| Compound | Space group | Case | Functional | Remark | Result |
|---|---|---|---|---|---|
| BeZn3S4 | I-42m | - | DD-r²SCANH+SOC | - | calculated band gap 4.6 eV |
| ordered HfSb₀.₅As₀.₅Bi | P4mm, no. 99 | - | mBEEF | - | energy relative to the composition-weighted average of HfAsBi and HfSbBi in their P4/nmm forms 32.55 meV atom⁻¹ |
| LaScIn₂O₆ | R3̄, no. 148 | - | r2SCAN meta-GGA | - | low-frequency dielectric constant 15 |
| ScPt₂Ga | I4̄m2, no. 119 | - | DFT (PBEsol) | - | average DOS within approximately ±0.2 eV of the Fermi level 0.339 states/eV per atom; ⟨vF⟩ 6.235 10⁵ m/s; VRH shear modulus G 41.77 GPa; Young's modulus E in the Hill approximation 116.1 GPa; elastic constant C11 223.4 GPa; elastic constant C12 175.9 GPa |
| Al3PAs2 | I-4m2 | -2% biaxial strain in the (001) plane | GFN1-xTB (tight binding) | - | mean atomic volume 21 Å^3/atom |
| CoAlO3 | R-3 | on the lattice of TiAlO3 | r2SCAN meta-GGA | without LO-TO splitting | maximum zone-center phonon frequency (no LO-TO splitting) 635 cm^-1 |
| CaAs₂S₄ | R3̄m, no. 166 | - | rev-vdW-DF2 | - | lowest zone-centre optic mode frequency (negative when imaginary) 40.35 cm^-1 |
| Mn₂Mo | Fmmm, no. 69 | - | DFT (PBEsol) | - | mean atomic volume 12 Å^3/atom |
| Ti₂TaVC₄ | R3̄m, no. 166 | - | r2SCAN meta-GGA | - | formation enthalpy -0.9 eV/atom |
| Sn₂PbSi | I4̄2d, no. 122 | +1% axial strain in the [110] direction | DFT (PBEsol) | - | lowest zone-centre optic mode frequency (negative when imaginary) 29.06 cm^-1 |
| RbBaBO₃ | C2/m, no. 12 | - | r2SCAN meta-GGA | without LO-TO splitting | maximum zone-center phonon frequency (no LO-TO splitting) 1255 cm^-1 |
| AgCu₂Pt | I4̄m2, no. 119 | - | DFT (PBEsol) | - | formation enthalpy 0.0 eV/atom |
| Ti₂W₃S₄Se₆ | P3m1, no. 156 | - | rVV10 | - | crystallographic density Dx 6.727 g/cm³; average nearest-neighbor distance 2.518 Å; a-axis length 3.406 Å; c-axis lattice parameter 30.69 Å; mean W-site bond distance (CN = 6) 2.551 Å |
| ordered MgZn₀.₅Cd₀.₅PtO₄ | Imm2, no. 44 | - | r2SCAN meta-GGA | - | crystallographic density Dx 7.617 g/cm³; average nearest-neighbor distance 2.011 Å; a-axis length 6.017 Å; unit-cell edge length b 6.228 Å; c-axis lattice parameter 8.664 Å; avg. distance from Zn to its 4 NNs 2.038 Å |
| ScGaN2 | Cm | -1% uniaxial strain along [010] | HSE06 hybrid DFT | - | mean atomic volume 12 Å^3/atom |
| K₂HgSnTe₄ | I4̄2m, no. 121 | - | DFT (PBEsol) | - | bulk modulus B 19 GPa |